L21 Ru2NbAl | r²SCAN | Ru 4d projected DOS at the Fermi level (states/eV per Ru atom) 0.027 | Nb 4d projected DOS at the Fermi level (states/eV per Nb atom) 0.061 | Al 3p projected DOS at the Fermi level (states/eV per Al atom) 0.018
cubic Ir1 La3 Mg3 (#227) | r²SCAN | plasma frequency ωp 1.92 eV | Fermi velocity vF (rms) 2.30 ×10⁵ m/s | ρ0 × λ 32.8 ×10⁻¹⁶ Ω m²
monoclinic Pd2 Sc3 Si4 (#12) | r²SCAN | mean Sc Bader volume 11.2 Å3 | mean Pd Bader volume 20.3 Å3 | mean Si Bader volume 19.2 Å3
orthorhombic As2 Ga1 K2 Na1 (#72) | r2SCAN+rVV10 | bulk elastic modulus 26 GPa
BaAcGa3O7 (Cmm2) | r²SCAN | heat of formation -2.68 eV atom⁻¹
monoclinic F7 Ir1 Li3 (#8) | r²SCAN | b-axis hole mass mh,b 18 m0 | hole eff. mass (6° from [10−1]) 22 m0 | hole eff. mass (18° from [101]) 42 m0
CrMnIr2 (Pmm2) | r²SCAN | N(EF) including spin-orbit coupling 0.66 per eV per atom | atomisation energy per atom including spin-orbit effects 5.20 eV atom⁻¹
orthorhombic Ga3 Ir1 Zr3 (#63) | r²SCAN | average Bader charge of Zr 1.42 e | average Bader charge of Ir -1.74 e | average Bader charge of Ga -0.84 e
Ga23O27N5 (P1) | HSE | calculated direct gap Eg^dir 2.37 eV | calculated band gap in the presence of spin-orbit coupling 2.37 eV
C6H4N3NaO3S (P21/c) | r2SCAN+rVV10 | modulus of elasticity in shear 6.6 GPa | Young modulus 17.0 GPa | Poisson ratio 0.29 | calculated density 1.75 g/cm³ | bulk modulus −V(∂P/∂V) 12.1 GPa | A^U 2.8
orthorhombic Nb1 Ru3 Sc2 (#65) | r²SCAN | Nb–Ru nearest-neighbor distance 2.66 Å | Sc–Ru nearest-neighbor distance 2.76 Å
tetragonal Gd1 P1 S4 (#142) | r²SCAN | hole effective mass mh* in the (001) plane 2.7 m0 | c-axis hole effective mass 1.5 m0